Calculated properties

Within EAM (force field), Co3NiCu10 (C2, monoclinic) is found to have a polycrystalline shear modulus in the Voigt-Reuss-Hill approximation of 57.89 GPa, an aggregate Young's modulus Y (VRH) of 151.0 GPa, a maximum zone-centre phonon frequency ω_max of the modelled cell of 292.9 cm-1, a formation energy referenced to the Immm phases of Co2Cu5 and Ni2Cu5 of 0.078 meV per atom, a νH of 0.304 and a longitudinal sound velocity vl (polycrystalline) of 4.810 km s⁻¹.

Within GGA-PBEsol, MgZnPbMnO6 (R3) is found to have a polycrystalline shear modulus in the Voigt-Reuss-Hill approximation of 71.33 GPa, an aggregate Young's modulus Y (VRH) of 187.7 GPa, a C11 of 287.6 GPa, a C12 of 140.0 GPa, a C13 of 113.1 GPa and a C33 of 236.5 GPa.

Within GGA-PBEsol, SrCaW2O8 (P2) is found to have a polycrystalline shear modulus in the Voigt-Reuss-Hill approximation of 37.30 GPa, an aggregate Young's modulus Y (VRH) of 97.23 GPa, a maximum zone-centre phonon frequency ω_max of the modelled cell of 892.7 cm-1, a formation energy referenced to the P2/c phases of SrWO4 and CaWO4 of 8.156 meV per atom, a νH of 0.303 and a longitudinal sound velocity vl (polycrystalline) of 4.495 km s⁻¹.

Within PET-MAD-S 1.6 (machine-learned potential), Y5AgSeS3 (Cm, monoclinic) is found to have a polycrystalline shear modulus in the Voigt-Reuss-Hill approximation of 33.37 GPa, an aggregate Young's modulus Y (VRH) of 87.70 GPa, a maximum zone-centre phonon frequency ω_max of the modelled cell of 270.4 cm-1, a formation energy referenced to the C2/m phases of Y5AgSe4 and Y5AgS4 of 2.660 meV per atom, a νH of 0.314 and a longitudinal sound velocity vl (polycrystalline) of 4.818 km s⁻¹.

Within PET-OMAD-S (machine-learned potential), Sc5AuAl4 (P4/mmm, tetragonal) is found to have a polycrystalline shear modulus in the Voigt-Reuss-Hill approximation of 40.93 GPa, an aggregate Young's modulus Y (VRH) of 104.8 GPa, a C11 of 98.12 GPa, a C12 of 73.51 GPa, a C13 of 68.36 GPa and a C33 of 99.02 GPa.

Within HSE, ZrTiNi2Ge2 (P-4m2, tetragonal) is found to have a polycrystalline shear modulus in the Voigt-Reuss-Hill approximation of 91.82 GPa, an aggregate Young's modulus Y (VRH) of 230.4 GPa, a formation energy referenced to the F-43m phases of TiNiGe and ZrNiGe of 21.71 meV per atom, a νH of 0.255, a longitudinal sound velocity vl (polycrystalline) of 6.274 km s⁻¹ and a transverse sound velocity vt of the polycrystalline aggregate of 3.599 km s⁻¹.

Li3Al2GaS6 (Cm, monoclinic) was studied in r²SCAN, where its polycrystalline shear modulus in the Voigt-Reuss-Hill approximation equals 19.67 GPa, its aggregate Young's modulus Y (VRH) equals 53.51 GPa, its maximum zone-centre phonon frequency ω_max of the modelled cell equals 482.4 cm-1, its νH equals 0.360, its longitudinal sound velocity vl (polycrystalline) equals 5.825 km s⁻¹ and its transverse sound velocity vt of the polycrystalline aggregate equals 2.722 km s⁻¹.

Within SevenNet-l3i5 (machine-learned potential), Sc2ZrTi3Mn2P4 (Cm) is found to have a polycrystalline shear modulus in the Voigt-Reuss-Hill approximation of 55.29 GPa, an aggregate Young's modulus Y (VRH) of 144.6 GPa, a maximum zone-centre phonon frequency ω_max of the modelled cell of 407.2 cm-1, a formation energy referenced to the Pmm2 phases of Sc2Zr3Ti3P4 and Sc2Ti3Mn3P4 of 20.17 meV per atom, a νH of 0.307 and a longitudinal sound velocity vl (polycrystalline) of 6.273 km s⁻¹.

Within SevenNet-0 (machine-learned potential), cadmium metastannate (R3c, rhombohedral) is found to have a polycrystalline shear modulus in the Voigt-Reuss-Hill approximation of 62.88 GPa, an aggregate Young's modulus Y (VRH) of 165.2 GPa, a C11 of 267.5 GPa, a C12 of 136.2 GPa, a C13 of 100.3 GPa and a C33 of 172.7 GPa.

SrRhZn (Pnma, orthorhombic) was studied in PET-OMat-S (machine-learned potential), where its polycrystalline shear modulus in the Voigt-Reuss-Hill approximation equals 27.41 GPa, its aggregate Young's modulus Y (VRH) equals 71.71 GPa, its νH equals 0.308, its longitudinal sound velocity vl (polycrystalline) equals 3.892 km s⁻¹, its transverse sound velocity vt of the polycrystalline aggregate equals 2.049 km s⁻¹ and its Debye characteristic temperature from elastic data equals 244.6 K.

NbCo2Ni (R-3m, rhombohedral) was studied in SevenNet-l3i5 (machine-learned potential), where its polycrystalline shear modulus in the Voigt-Reuss-Hill approximation equals 54.13 GPa, its aggregate Young's modulus Y (VRH) equals 149.4 GPa, its C11 equals 292.2 GPa, its C12 equals 187.6 GPa, its C13 equals 156.3 GPa and its C33 equals 293.1 GPa.

Within EAM (force field), Mo3WPt8 (Immm) is found to have a polycrystalline shear modulus in the Voigt-Reuss-Hill approximation of 46.91 GPa, an aggregate Young's modulus Y (VRH) of 130.8 GPa, a maximum zone-centre phonon frequency ω_max of the modelled cell of 226.1 cm-1, a formation energy referenced to the P6/mmm phases of MoPt2 and WPt2 of -1.856 meV per atom, a νH of 0.394 and a longitudinal sound velocity vl (polycrystalline) of 3.928 km s⁻¹.

Within PET-OMat-S+D3(BJ) (machine-learned potential), BiSbSeTe2 (R3m) is found to have a polycrystalline shear modulus in the Voigt-Reuss-Hill approximation of 18.18 GPa, an aggregate Young's modulus Y (VRH) of 46.51 GPa, a C11 of 68.09 GPa, a C12 of 21.72 GPa, a C13 of 27.18 GPa and a C33 of 38.16 GPa.

Within PET-OMAD-S (machine-learned potential), Ca2ScPd3 (P4/mmm, tetragonal) is found to have a polycrystalline shear modulus in the Voigt-Reuss-Hill approximation of 26.37 GPa, an aggregate Young's modulus Y (VRH) of 70.21 GPa, a C11 of 94.28 GPa, a C12 of 61.92 GPa, a C13 of 51.61 GPa and a C33 of 105.7 GPa.

Within PET-OMat-S (machine-learned potential), SrAu2AgAl2 (P-3m1, trigonal) is found to have a polycrystalline shear modulus in the Voigt-Reuss-Hill approximation of 32.12 GPa, an aggregate Young's modulus Y (VRH) of 82.74 GPa, a C11 of 136.5 GPa, a C12 of 62.18 GPa, a C13 of 34.80 GPa and a C33 of 80.65 GPa.

Within PET-MAD-S 1.6 (machine-learned potential), RbAgCdSe2 (I-4m2, tetragonal) is found to have a polycrystalline shear modulus in the Voigt-Reuss-Hill approximation of 11.38 GPa, an aggregate Young's modulus Y (VRH) of 29.81 GPa, a νH of 0.309, a longitudinal sound velocity vl (polycrystalline) of 2.717 km s⁻¹, a transverse sound velocity vt of the polycrystalline aggregate of 1.428 km s⁻¹ and a Debye characteristic temperature from elastic data of 157.4 K.

Ag8Sb (I4/mmm, tetragonal) was studied in MACE-MPA-0 (machine-learned potential), where its polycrystalline shear modulus in the Voigt-Reuss-Hill approximation equals 20.05 GPa, its aggregate Young's modulus Y (VRH) equals 55.16 GPa, its C11 equals 108.5 GPa, its C12 equals 47.76 GPa, its C13 equals 66.06 GPa and its C33 equals 88.36 GPa.

Within GGA-PBEsol, Ba2Pd2SeS3 (Pm, monoclinic) is found to have a polycrystalline shear modulus in the Voigt-Reuss-Hill approximation of 16.52 GPa, an aggregate Young's modulus Y (VRH) of 44.04 GPa, a maximum zone-centre phonon frequency ω_max of the modelled cell of 334.3 cm-1, a formation energy referenced to the Cmcm phases of BaPdS2 and BaPdSe2 of 5.322 meV per atom, a νH of 0.333 and a longitudinal sound velocity vl (polycrystalline) of 3.489 km s⁻¹.

Ba2PbSrO4 (Cmmm, orthorhombic) was studied in MACE-MPA-0 (machine-learned potential), where its polycrystalline shear modulus in the Voigt-Reuss-Hill approximation equals 38.71 GPa, its aggregate Young's modulus Y (VRH) equals 98.98 GPa, its maximum zone-centre phonon frequency ω_max of the modelled cell equals 390.2 cm-1, its νH equals 0.278, its longitudinal sound velocity vl (polycrystalline) equals 4.381 km s⁻¹ and its transverse sound velocity vt of the polycrystalline aggregate equals 2.428 km s⁻¹.

In3TiSn2O6 (C2/m, monoclinic) was studied in MACE-MPA-0 (machine-learned potential), where its polycrystalline shear modulus in the Voigt-Reuss-Hill approximation equals 39.15 GPa, its aggregate Young's modulus Y (VRH) equals 103.4 GPa, its maximum zone-centre phonon frequency ω_max of the modelled cell equals 512.2 cm-1, its formation energy referenced to the R-3m phases of InSnO2 and InTiO2 equals -31.68 meV per atom, its νH equals 0.320 and its longitudinal sound velocity vl (polycrystalline) equals 4.872 km s⁻¹.

Within PET-MAD-S 1.6 (machine-learned potential), YLuCl6 (Fm-3m, cubic) is found to have a polycrystalline shear modulus in the Voigt-Reuss-Hill approximation of 17.27 GPa, an aggregate Young's modulus Y (VRH) of 44.98 GPa, a C11 of 99.41 GPa, a C12 of 7.25 GPa, a C44 of 7.67 GPa and a maximum zone-centre phonon frequency ω_max of the modelled cell of 336.6 cm-1.

Within PET-OMat-S (machine-learned potential), K2SnSeTe (P21/m) is found to have a polycrystalline shear modulus in the Voigt-Reuss-Hill approximation of 4.76 GPa, an aggregate Young's modulus Y (VRH) of 12.66 GPa and a νH of 0.330.

Within PET-OMat-S (machine-learned potential), Sc3HfZr2Ir6 (Cmmm, orthorhombic) is found to have a polycrystalline shear modulus in the Voigt-Reuss-Hill approximation of 64.16 GPa, an aggregate Young's modulus Y (VRH) of 170.6 GPa, a maximum zone-centre phonon frequency ω_max of the modelled cell of 278.9 cm-1, a formation energy referenced to the P4/mmm phases of ScHfIr2 and ScZrIr2 of 1.961 meV per atom, a νH of 0.329 and a longitudinal sound velocity vl (polycrystalline) of 4.388 km s⁻¹.

HfTi2Pt2NiAl3 (Amm2, orthorhombic) was studied in PET-OMat-S (machine-learned potential), where its polycrystalline shear modulus in the Voigt-Reuss-Hill approximation equals 67.01 GPa, its aggregate Young's modulus Y (VRH) equals 174.5 GPa, its maximum zone-centre phonon frequency ω_max of the modelled cell equals 327.8 cm-1, its νH equals 0.302, its longitudinal sound velocity vl (polycrystalline) equals 5.038 km s⁻¹ and its transverse sound velocity vt of the polycrystalline aggregate equals 2.684 km s⁻¹.

BaI4 (P-1, triclinic) was studied in GGA-PBEsol, where its polycrystalline shear modulus in the Voigt-Reuss-Hill approximation equals 5.25 GPa, its aggregate Young's modulus Y (VRH) equals 13.56 GPa, its νH equals 0.291, its longitudinal sound velocity vl (polycrystalline) equals 1.933 km s⁻¹ and its transverse sound velocity vt of the polycrystalline aggregate equals 1.050 km s⁻¹.

Within Stillinger-Weber (force field), Zn4SSe2Te (Amm2, orthorhombic) is found to have a polycrystalline shear modulus in the Voigt-Reuss-Hill approximation of 34.15 GPa, an aggregate Young's modulus Y (VRH) of 89.63 GPa, a maximum zone-centre phonon frequency ω_max of the modelled cell of 413.5 cm-1, a νH of 0.312, a longitudinal sound velocity vl (polycrystalline) of 4.955 km s⁻¹ and a transverse sound velocity vt of the polycrystalline aggregate of 2.589 km s⁻¹.

GaAl4AsSb4 (R3m, rhombohedral) was studied in GGA-PBEsol, where its polycrystalline shear modulus in the Voigt-Reuss-Hill approximation equals 29.00 GPa, its aggregate Young's modulus Y (VRH) equals 74.01 GPa, its C11 equals 96.96 GPa, its C12 equals 36.20 GPa, its C13 equals 30.53 GPa and its C33 equals 107.6 GPa.

Hf3ZrS2Se6 (Pm, monoclinic) was studied in PET-MAD-S 1.6+D3(BJ) (machine-learned potential), where its polycrystalline shear modulus in the Voigt-Reuss-Hill approximation equals 22.08 GPa, its aggregate Young's modulus Y (VRH) equals 54.35 GPa and its νH equals 0.231.

ZrSnS4 (Imma, orthorhombic) was studied in optB88-vdW, where its polycrystalline shear modulus in the Voigt-Reuss-Hill approximation equals 24.28 GPa, its aggregate Young's modulus Y (VRH) equals 60.72 GPa, its νH equals 0.251, its longitudinal sound velocity vl (polycrystalline) equals 4.333 km s⁻¹, its transverse sound velocity vt of the polycrystalline aggregate equals 2.500 km s⁻¹ and its Debye characteristic temperature from elastic data equals 286.1 K.

Within HSE, Cs2RbCr3Se6 (Cm, monoclinic) is found to have a polycrystalline shear modulus in the Voigt-Reuss-Hill approximation of 28.05 GPa, an aggregate Young's modulus Y (VRH) of 69.83 GPa, a maximum spin magnetic moment on a single atom of 3.238 μ_B, a formation energy referenced to the R3m phases of RbCrSe2 and CsCrSe2 of 3.371 meV per atom, a νH of 0.245 and a longitudinal sound velocity vl (polycrystalline) of 3.980 km s⁻¹.

Within MACE-MPA-0+D3(BJ) (machine-learned potential), barium platinate (C2/m, monoclinic) is found to have a polycrystalline shear modulus in the Voigt-Reuss-Hill approximation of 31.17 GPa, an aggregate Young's modulus Y (VRH) of 82.80 GPa, a νH of 0.328, a longitudinal sound velocity vl (polycrystalline) of 3.874 km s⁻¹, a transverse sound velocity vt of the polycrystalline aggregate of 1.960 km s⁻¹ and a Debye characteristic temperature from elastic data of 262.0 K.

Within PET-MAD-S 1.6 (machine-learned potential), NbVMoSi2 (Cmmm) is found to have a polycrystalline shear modulus in the Voigt-Reuss-Hill approximation of 101.7 GPa, an aggregate Young's modulus Y (VRH) of 256.2 GPa, a maximum zone-centre phonon frequency ω_max of the modelled cell of 483.2 cm-1, a formation energy referenced to the P4/mbm phases of Nb2MoSi2 and V2MoSi2 of 9.170 meV per atom, a νH of 0.260 and a longitudinal sound velocity vl (polycrystalline) of 6.793 km s⁻¹.